First-principles data

rev-vdW-DF2 gives one Pd dopant atom occupying a lattice site in the surface plane of FM Ni(111) a height of Pd above the clean surface's top atoms of 0.20 Å, a displacement of Pd from the lattice site of 0.20 Å, a distance from Pd to the nearest Ni of 2.52 Å, a Bader charge of Pd of -0.30 e, a change in the slab's magnetic moment of -0.4 μB and a largest displacement of a host atom of 0.04 Å.
harmonic transition-state theory on rev-vdW-DF2 gives the reaction Hf(CH3O)(MeCp)2(CH3)* → Hf(CH3O)(MeCp)2* + CH3* on Hf/N-terminated HfN(100) (remark: this method missed its lab check on barriers; DFT didn't follow the whole path) a log10 of the forward rate constant in s⁻¹ (200 °C) of 3.4, a log10 of the forward rate constant in s⁻¹ (300 °C) of 4.9, a log10 of the forward rate constant in s⁻¹ (400 °C) of 6.0, a log10 of the backward rate constant in s⁻¹ (300 °C, per site at unit coverages) of 3.6 and a log10 of the reaction probability per collision from the gas (300 °C) of 0.0.
transition-state theory on r²SCAN+rVV10 gives the reaction Si-CH3 + HBr → Si-Br + CH4 of one molecule with one Si-CH3 bond in porous organosilicate glass (SiCOH) with a CH3:Si ratio of 2:3 (Si$_{27}$C$_{18}$O$_{45}$H$_{54}$ model) (attack on Si bonded to 3 O and 1 C, cleaving one 1.84 Å bond to C that carries 3 H and 1 Si, at 111°, 111° and 112° to that bond, site chosen for low TS energy) (remark: not checked against measurements; the glass is a bond-switching model; may be several orders of magnitude too high; no tunnelling or back reaction) a log10 of the rate constant in s⁻¹ (once the molecule is beside the bond, 25 °C) of -16.5 and a log10 of the rate per bond in s⁻¹ (in equilibrium with the gas at 1 bar, 25 °C) of -17.1.
rev-vdW-DF2 predicts that the band of the symmetric Al-O stretch of OH bonded to two Al (one mode per cell) at the reacting site after the step O-H* + (O)2HfCl2* → (O)3HfCl* + HCl (earlier: HfCl4 binds at O-H and loses Cl as HCl, then the grafted group loses Cl as HCl to another O-H) on hydroxylated α-Al$_2$O$_3$(0001) slab bearing 15.3 bridging OH per square nanometer of surface (lateral cell size 1.4 nm²) (remark: the product may have lower forms) has a mean length of the stretching bonds of 1.831 Å.
ωB97M-V/C-PCM//B3LYP-D4 predicts that Si-O bond scission in SiF$_3$-OSn(OH)$_3$ (Sn silicate cluster model) by aqueous F⁻ (extra explicit waters: 3, etchant: 1 M, mechanism: associative) (remark: this method missed its lab check; in ωB97M-V/SMD it lies below a neighboring minimum, so is no barrier from that side; includes the metal's uptake of water; the metal may hold too few waters; forms with a further bridge, which can be much lower, were left out) has a Gibbs energy of the fourth transition state relative to the separated reactants (H transfer, 25 °C) of -90.0 kJ/mol.
ωB97X-D3(BJ) predicts that the complex of NbH$_4$F with AlH$_2$F formed when NbH$_3$F$_2$ and AlH$_3$ exchange ligands in the gas phase (spin singlet) has a Nb-F distance (bond that the reaction breaks) of 3.90 Å, a Nb-F Mayer bond order (bond that the reaction breaks) of 0.00, a Al-H distance (bond that the reaction breaks) of 3.50 Å, a Al-H Mayer bond order (bond that the reaction breaks) of 0.00, a Nb-H distance (bond that the reaction forms) of 1.73 Å and a Nb-H Mayer bond order (bond that the reaction forms) of 0.96.
harmonic transition-state theory on r²SCAN+rVV10//rev-vdW-DF2 gives Ni(CH$_2$CHCH$_2$)$_2$* → Ni(CH$_2$CHCH$_2$)(CH$_2$CCH$_2$)* + H* on δ-Ni$_2$Si(100) (axes b < a < c), Ni termination, 22.9 Ni per nm² precoverage (simulation cell of 1.05 nm² in the surface plane) (remark: the same calculation in rev-vdW-DF2 missed its lab check on clean surfaces' barriers; may include the slab's own magnetism; close to its periodic image, so may depend on the cell's size; an adsorbed state may be short-lived; the program warned about an electronic state; only an estimate, as no saddle converged; may be too fast, as any rise to the separated fragments isn't counted) a log10 of the forward rate constant in s⁻¹ (200 °C) of 5.1, a log10 of the forward rate constant in s⁻¹ (300 °C) of 6.4 and a log10 of the forward rate constant in s⁻¹ (400 °C) of 7.4.
LAK on r²SCAN geometries predicts that an In atom (neighbours O at 2.07, 2.09, 2.16, 2.17 and 2.21 Å; nearest metal Ga at 3.00 Å; 5.84 Å from the defect) at an O vacancy holding one H (charge 0; as H on metal; the missing O was bonded to 1 In, 1 Ga and 1 Zn; nearest metals Ga at 1.7 Å, Zn at 2.2 Å, In at 2.6 Å, Zn at 3.1 Å and Zn at 3.5 Å) in InGaZnO$_4$ in a low-density amorphous state at 5.53 g/cm³ (remark: not checked against measurements; a learned potential made the glass; the isotropic part lacks core polarization; this form is never the stable one in HSE06) has an isotropic ¹¹⁵In hyperfine coupling of 150 MHz, a principal ¹¹⁵In hyperfine value (smallest in size) of 145 MHz, a principal ¹¹⁵In hyperfine value (middle in size) of 146 MHz and a principal ¹¹⁵In hyperfine value (largest in size) of 158 MHz.
harmonic transition-state theory on RPBE//rev-vdW-DF2 predicts that the reaction HCOOH* → CHOH* + O* on Ir(111) precovered with 1.2 (EtCp) per nm² (1.61 nm² cell) (remark: the reactant is unbound in this method, so this means little) has a log10 of the forward rate constant in s⁻¹ (200 °C) of 1.9, a log10 of the forward rate constant in s⁻¹ (300 °C) of 3.6 and a log10 of the forward rate constant in s⁻¹ (400 °C) of 4.9.
r²SCAN+rVV10 predicts that Nb3 on S-deficient monolayer MoS$_2$ (freestanding, one S vacancy per 16 top S sites) (lowest in energy among the flat-lying isomers) (remark: the flat form isn't level) has a shortest Nb-Nb distance within the cluster of 2.48 Å, a shortest distance to a surface S atom of 2.40 Å, a net Bader charge on the cluster of 1.68 e, a net Hirshfeld spin moment on the cluster of 0.9 μB and an adhesion energy against the free cluster frozen in this shape (positive if bound) of 7.53 eV.
HSE06 ΔSCF on r²SCAN+rVV10 geometries predicts that a surface O atom (bonded to Si, and to Y of the adsorbate; accepting an H bond from O; 0.3 Å below the adsorbate-free surface's top heavy atom) beside the adsorbed product of the step O-H* + Y(MeCp)3 → O-Y(MeCp)2* + MeCpH on (101) face of alpha-cristobalite SiO$_2$ carrying 4.9 hydroxyls per square nanometre as single silanols (areal coverage of 0.61 per square nanometer) (remark: its lab check passed, but had no case like this; the product may have lower forms) has a core-level O 1s binding energy (from the vacuum level of the adsorbate-free surface, calibrated to one measured line) of 535.70 eV and a core-level O 1s binding-energy shift (relative to the substrate's own line) of -2.25 eV.
DFT-r2SCAN gives interstitial H atom in the vicinity of the a-Al$_2$O$_3$/a-SiO$_2$ interface (4.7 Å inside a-SiO$_2$ from interface 1, coordinated by 1 O (q = +1) or 1 Si (q = -1)) (remark: one site in one model; includes a wider rearrangement of the stack; not converged with the cell's size; the same calculation in HSE06 missed its lab check) a transition level above valence band of amorphous Al2O3 (+1/-1) of 3.16 eV.
HSE06 ΔSCF on r²SCAN geometries gives an O atom (neighbours In at 2.04 Å (which has 4 O), In at 2.10 Å (5 O), In at 2.10 Å (6 O); 2.86 Å from the defect) at an O vacancy holding one H (charge +1; as H on metal; the missing O was bonded to 4 In; nearest metals In at 2.0 Å, In at 2.3 Å, In at 2.4 Å, In at 2.8 Å and In at 4.0 Å) in In$_2$O$_3$ in the amorphous phase (remark: not checked against measurements; a learned potential made the glass; without the cell's charged background, about 0.2 eV higher per unit of positive charge) a core-level O 1s binding-energy shift (relative to its element's mean in the defect-free film) of -0.05 eV.
TASK gives O-vacancy defect near the interface between Al$_2$SiO$_5$ and GaN(0001) (5.0 Å into a-Al$_2$SiO$_5$ from interface 1, Ga-face GaN(0001)/a-Al$_2$SiO$_5$, site bonded to 2 Al and 1 Si) (remark: one site in one model; shallow levels aren't counted; a lower structure may be missing) a stable charge with the Fermi level at the VBM of GaN of 2 e and a stable charge with the Fermi level at the CBM of GaN of 0.00 e.
HISS predicts that Al on Si's site next to Si on N's site in beta-Si3N4 (P63/m) (on the N site with 3 Si neighbours at a mean 1.73 Å, net spin 1 μB at charge +1 and 0 μB at charge 0) (remark: one charge is never the lowest (negative U); the pair isn't bound at some charges; this method missed its lab check) has a transition level above valence band (+1/0) of 2.19 eV and a transition level below conduction band (+1/0) of 4.43 eV.
r²SCAN on r²SCAN+rVV10 geometries predicts that an unsupported 6-cation-layer Hf$_{0.5}$Zr$_{0.5}$O$_2$ ($\bar{1}$11) slab cleaved from the monoclinic P21/c phase (alternate hafnium and zirconium planes, bare faces, 1 magnesium in place of hafnium and 1 oxygen vacancy per 44 Å² cell, dopants in the second cation layer) (remark: the same calculation in r2SCAN+rVV10 missed its lab check; includes a move of the O vacancy to the surface) has a segregation energy from the film's middle (negative if favorable) of -0.636 eV per Mg.
HSE06 ΔSCF on r²SCAN+rVV10 geometries predicts that a Si atom (in C8H21N2Si; bonded to H and 2 N, and to O of the surface) of reacted SiH2(NHtBu)2 (split into C8H21N2Si (on Cu and O) and OH (with O from the slab, with no bond to the surface)) on bare (111) face of Cu$_2$O (areal coverage of 0.81 per square nanometer) (remark: not checked against measurements; another termination may be more stable; the surface is metastable, as it has a lower form; includes a rearrangement of the slab; other products may be lower) has a core-level Si 2p3/2 binding-energy shift (relative to Si bonded to 2 H and 2 N in gaseous SiH2(NHtBu)2) of 0.78 eV.
HISS gives an O vacancy near the interface of SiO2 on 4H-SiC(11-20) (1.2 Å into the amorphous SiO2 from interface 1, total charge 0, reaction: Si-Si + H2 → Si-H + H-Si) (remark: one path at one site in one model; not checked against measurements) an energy of the initial state relative to the neutral site alone and H2 in the gas of 0.04 eV, an energy of the transition state relative to the neutral site alone and H2 in the gas of 1.79 eV and an energy of the final state relative to the neutral site alone and H2 in the gas of -0.62 eV.
DFT-r2SCAN predicts that a Ga atom (neighbours O at 1.81, 1.83, 1.84 and 1.86 Å; nearest metal Ga at 3.01 Å; 2.16 Å from the defect) at interstitial H (charge +1; as a hydroxyl; nearest metals Ga at 2.2 Å, Ga at 2.5 Å, In at 2.6 Å, Ga at 2.8 Å and Ga at 3.0 Å) in non-crystalline In-Ga oxide of metal composition In:Ga = 1:5 (remark: not checked against measurements; a learned potential made the glass; without the cell's charged background, about 0.2 eV higher per unit of positive charge; with the core hole its sign may differ) has an initial-state Ga 1s binding-energy shift (relative to its element's mean in the defect-free film) of -0.07 eV and an initial-state Ga 1s binding-energy shift (relative to the same atom without the defect) of 0.39 eV.
DFT-r2SCAN gives a Ga atom (with a share of the trapped electrons; neighbours O at 1.86, 1.92 and 2.08 Å; nearest metal Zn at 2.40 Å; 2.67 Å from the defect) at an O vacancy holding one H (charge -1; as H on metal; the missing O was bonded to 3 In and 1 Ga; nearest metals In at 2.2 Å, In at 2.6 Å, Ga at 2.7 Å, In at 2.8 Å and In at 3.3 Å) in amorphous In-Ga-Zn oxide (In:Ga:Zn = 5:1:6) (remark: not checked against measurements; a learned potential made the glass; it may ionize in a larger cell; metals trap two of the electrons, and in HSE06 such forms are almost never as stable as charge +1; without the cell's charged background, about 0.2 eV higher per unit of positive charge; with the core hole its sign may differ) an initial-state Ga 1s binding-energy shift (relative to its element's mean in the defect-free film) of 0.02 eV and an initial-state Ga 1s binding-energy shift (relative to the same atom without the defect) of 0.27 eV.
DFT-r2SCAN gives the $\mathrm{N_{O}}$-$\mathrm{Sc_{Hf}}$ complex in polar orthorhombic hafnium dioxide (Pca2$_1$) (charge +3, at a 3-fold site of O, C1 symmetry, local vibrational mode: the 2nd highest of 2, an asymmetric O-N-O stretch) (remark: its lab check passed, but had no case like this) a harmonic wavenumber of 914 cm-1 and a harmonic wavenumber (¹⁵N in place of ¹⁴N at the defect's N) of 897 cm-1.
DFT-HSE06 gives a Ga dangling bond (backed by three N) with added OH near the interface of Si3N4 on the polar faces of Al0.25Ga0.75N (0.6 Å into the Al0.25Ga0.75N from interface 1, the metal face, (0001), of Al0.25Ga0.75N against Si3N4) (remark: one site in one model; shallow levels aren't counted; a lower structure may be missing; the passivant also bonds to other atoms; the carrier is trapped on other atoms nearby; its depth differs with its charge) a stable charge with the Fermi level at the VBM of Al0.25Ga0.75N of 2 e and a stable charge with the Fermi level at the CBM of Al0.25Ga0.75N of 0.00 e.
optB86b-vdW on r²SCAN geometries predicts that Re diffusion via vacancies in trigonal W$_2$C (tungsten semicarbide) (P$\bar{3}$1m) (replacing tungsten, with a tungsten-site vacancy as its partner) (remark: not checked against measurements; activation energies built on it missed their lab check) has a migration barrier (along [001]) of 2.69 eV, a upper bound on the migration barrier (in all three dimensions) of 2.99 eV and a top of the highest hop in which the guest moves (above the lowest guest-vacancy pair) of 2.68 eV.
DD-PBE0 predicts that an interstitial H$_2$ molecule in 2:2:1 amorphous In-Ga-Zn oxide (ratio In:Ga:Zn) (mean over sites next to voids) (remark: a learned potential made the glass; not checked against measurements) has a lowest single-hop barrier (charge 0, H2 moves to another place) of 0.62 eV.
r²SCAN+rVV10//rev-vdW-DF2 predicts that the reaction Ta(HN(CH3)2)(N(CH3)2)2(NH)* → Ta(N(CH3)2)2(NH)* + HN(CH3)2* on N-terminated ε-TaN(10-11) (remark: this method puts whole depositions too far uphill) has a reaction energy (each species adsorbed separately) of -1.15 eV.
r²SCAN+rVV10 predicts that iPrOH adsorbed on bare hexagonal La2O3(0001) (coverage 0.83 per nm², intact) has a deformation energy of the surface of 0.09 eV, a deformation energy of the adsorbate of 0.04 eV, an interaction energy of the deformed adsorbate and surface of -1.02 eV and a nonlocal dispersion term of the adsorption energy of -0.25 eV.
r²SCAN+rVV10 predicts that a polar o-phase (Pca21) Hf$_{0.5}$Zr$_{0.5}$O$_2$ (100) film with 6 layers of metal ions and vacuum on both sides (c as polar axis, alternating Hf and Zr planes, 1×2 cell, no passivation, 1 Be for Hf with 1 O vacancy per cell of 51 Å², dopants in the top cation layer at the face lower in vacuum level before doping) (remark: not checked against measurements) has a mean change on doping in the bond vectors of cation layer 1 (counted from the face with the higher vacuum level before doping) of 0.00 Å, a mean change on doping in the bond vectors of cation layer 2 (counted from the face with the higher vacuum level before doping) of 0.01 Å, a mean change on doping in the bond vectors of cation layer 3 (counted from the face with the higher vacuum level before doping) of 0.01 Å, a mean change on doping in the bond vectors of cation layer 4 (counted from the face with the higher vacuum level before doping) of 0.03 Å, a mean change on doping in the bond vectors of cation layer 5 (counted from the face with the higher vacuum level before doping) of 0.16 Å and a mean change on doping in the bond vectors of cation layer 6 (counted from the face with the higher vacuum level before doping) of 0.60 Å.
DFT-HSE06 gives the $\mathrm{W_{Hf}}$-$\mathrm{O_{i}}$ complex in ordered Hf$_{0.5}$Zr$_{0.5}$O$_2$ (Pc) (polar orthorhombic phase, Hf and Zr in alternate (001) planes, charge -1, spin 1/2, about C1 symmetry, nucleus: O with 1 W at 1.97 Å, 1 Hf at 2.07 Å and 1 Zr at 2.28 Å, 1.97 Å from the atom with the most spin) a principal ¹⁷O hyperfine value (smallest in size) of 7.63 MHz, a principal ¹⁷O hyperfine value (middle in size) of -8.84 MHz, a principal ¹⁷O hyperfine value (largest in size) of 8.97 MHz and a core-polarization part of the isotropic ¹⁷O hyperfine coupling of 2.10 MHz.
LAK on r²SCAN geometries gives an O atom (bonded to 2 In and 1 Ga; 3.40 Å from the defect) at interstitial H (charge +1; as a hydroxyl; nearest metals Ga at 2.4 Å, Ga at 2.5 Å, In at 3.0 Å, Ga at 3.2 Å and Ga at 3.3 Å) in non-crystalline In-Ga oxide of metal composition In:Ga = 1:2 (remark: such values missed their lab check; a learned potential made the glass; includes a lasting rearrangement of the glass) a quadrupole coupling C_Q of ¹⁷O of -4.23 MHz.
DD-r²SCAN predicts that the $\mathrm{As_{Si}}$-$\mathrm{Si_{i}}$ complex in Si (silicon) (μ$_{tot}$(q = 0) = 1 μB, μ$_{tot}$(q = -1) = 0 μB) (remark: it has rearranged away from the named sites) has a transition level above valence band (0/-1) of 0.76 eV and a transition level below conduction band (0/-1) of 0.39 eV.
HSE06 on r²SCAN geometries gives an In atom (bonded to 6 O; 3.81 Å from the defect) at an O vacancy (charge +2; the missing O was bonded to 4 In; nearest metals In at 2.2 Å, In at 2.4 Å, In at 2.6 Å, In at 2.7 Å and In at 3.5 Å) in non-crystalline In-Ga oxide of metal composition In:Ga = 2:1 (remark: such values missed their lab check, which had only other elements; a learned potential made the glass) a quadrupole coupling C_Q of ¹¹⁵In of 218 MHz.
DFT-r2SCAN gives V_Ga near the a-SiO$_2$/a-InGaZnO$_4$ interface (z = 2.6 Å into amorphous InGaZnO$_4$, with z = 0 at interface 1) (remark: one site in one model; the glass itself may hold the carrier; the defect moves or rebonds away from this site; includes a wider rearrangement of the stack; the same calculation in HSE06 missed its lab check) a transition level above valence band of amorphous InGaZnO4 (+2/-1) of 0.28 eV.